First-principles data

r2SCAN meta-GGA predicts that As6CsHg4Mg4Rb (space group Fmmm, no. 69) has an alloy formation enthalpy from the Pmmm parent compounds CsMg2Hg2As3 and RbMg2Hg2As3 of 1.048 meV atom⁻¹.